CsSb$_{2}$Se$_{4}$ (P-1), +3% biaxial strain parallel to (001), zero out-of-plane strain; r2SCAN meta-GGA; direction-averaged hole mass m$_{h}$ (harmonic mean) 0.900 m_e
NaInO2 (R-3m); DFT (PBEsol) (remark: doubtful); direction-averaged hole mass m$_{h}$ (harmonic mean) 1.442 m_e